{"compound": "RbZnP", "space_group": "P63/mmc", "method": "r2SCAN", "density [g/cm³]": 3.85, "energy above competing phases [meV/atom]": -91, "cohesive energy [eV/atom]": 2.42}
{"compound": "Cu1 Hf1 S3 Tl1", "space_group": "Cmcm, no. 63", "method": "r2SCAN, of the electrons alone, at long wavelengths", "birefringence": 0.375, "refractive index": 3.000}
{"compound": "Ga6 Ge2 S3 Si1", "space_group": "Pna2_1, no. 33", "method": "r2SCAN", "formation energy [eV/atom]": -0.35}
{"compound": "BaSrZn2O4", "space_group": "Amm2", "method": "r2SCAN", "formation energy [eV/atom]": -2.28}
{"compound": "HgZnI4", "space_group": "Pban", "method": "HSE06", "theoretical band gap [eV]": 2.41}
{"compound": "Pt2 Sc1 Zr1", "space_group": "Fm-3m, no. 225", "system": "compare: mixture", "method": "RPBE", "volume in RPBE [Å³ per atom]": 18.89, "formation energy in RPBE [eV per atom]": -1.060}
{"compound": "Mg1 S4 Si1", "space_group": "C2/m, no. 12", "method": "r2SCAN", "volume [Å³/atom]": 21.0}
{"compound": "double perovskite La2MgZrO6", "method": "PBE0", "band gap by PBE0 [eV]": 5.87}
{"compound": "Ca1 Mn1 P2 Zn1", "space_group": "P2_1/m, no. 11", "method": "HSE06", "theoretical least direct gap [eV]": 1.42}
{"compound": "VMo2P", "space_group": "I-42m", "method": "r2SCAN", "lowest plasma frequency of any direction [eV]": 1.91, "highest plasma frequency of any direction [eV]": 2.72, "resistivity times mean free path [10⁻¹⁶ Ω m²]": 24.4, "resistivity times mean free path, along the best axis [10⁻¹⁶ Ω m²]": 17.7, "resistivity times mean free path, along the worst axis [10⁻¹⁶ Ω m²]": 30.2, "root-mean-square Fermi velocity [10⁵ m/s]": 2.12}
{"compound": "PbGe2S3", "space_group": "P21/c", "method": "HSE06 with spin-orbit coupling", "theoretical band gap [eV]": 1.65}
{"compound": "Ag1 Br1 Cl1", "space_group": "P-1, no. 2", "system": "wavelength: 633, thickness: 10", "method": "r2SCAN, for the best-conducting or the mean polarisation", "energy of the lowest plasmon for the best-conducting or the mean polarisation [eV]": 3.30}
{"compound": "khatyrkite (CuAl2)", "method": "r2SCAN", "resistivity at 300 K [μΩ cm]": 5.6, "experiment": "resistivity 8 μΩ cm (body-centered tetragonal)"}
{"compound": "Bi1 Cr1 F6", "space_group": "R-3, no. 148", "method": "r2SCAN+U", "volume [Å³/atom]": 11.3}
{"compound": "ZnGa2TiN4", "space_group": "P-42m", "method": "r2SCAN", "theoretical least direct gap [eV]": 3.03}
{"compound": "Na3LiTi2O6", "space_group": "P1", "method": "HSE06", "volume [Å³/atom]": 12.6}